DFT results

With r²SCAN+rVV10, we obtain for trimethylindium adsorbed on a full inhibitor layer of aniline (bound by aniline + OH* → C6H6N* + H2O; 4.2 per nm²), less one molecule per cell, on amorphous HfO2 with 6.7 OH per nm² (1.19 nm² cell) (remark: not checked against measurements; one patch of a glass that a learned potential made) a molecular E_ads, negative for exothermic adsorption of -0.81 eV.